DFT results

r2SCAN+U+rVV10 predicts that monoclinic MnAlBr6 [C2/m, no. 12] has a magnetic moment of 0.00 μB/atom.
DFT-r2SCAN predicts that tetragonal AgCd2AlO4 [I-42m, no. 121] has an electrons per atom (filled shells, Ag 4d) of 9.9, a band centre from the valence band top (filled shells, Ag 4d) of -1.95 eV, an electrons per atom (filled shells, Cd 4d) of 9.9, a band centre from the valence band top (filled shells, Cd 4d) of -7.11 eV, an electrons per atom (filled shells, Al 3p) of 0.8 and a band centre from the valence band top (filled shells, Al 3p) of -3.88 eV.
DFT-r2SCAN gives rhombohedral ScZrN2 [R-3m, no. 166] a resistivity times mean free path along worst axis of 10.8 ×10⁻¹⁶ Ω m².
r2SCAN+U predicts that triclinic Lu2Cu(SO4)2(TeO3)2 [P-1, no. 2] has a calculated band gap of 2.62 eV.
DFT-HSE06 gives ZnCo3(P2O7)2 [P21/c] a calculated band gap of 4.37 eV.
DFT-r2SCAN gives tetragonal NpNiAsN [P4/nmm, no. 129] a states at Fermi level with spin-orbit coupling of 0.64 per eV per atom.
DFT-r2SCAN gives PrCr2Al20 [Fd-3m] a states at the Fermi level per eV per atom of its element (Pr 5d) of 0.56, a states at the Fermi level per eV per atom of its element (Cr 3d) of 0.91 and a states at the Fermi level per eV per atom of its element (Al 3p) of 0.23.
DFT-r2SCAN predicts that orthorhombic La3Ir [Pnma, no. 62] has a volume of 31.8 Å³/atom.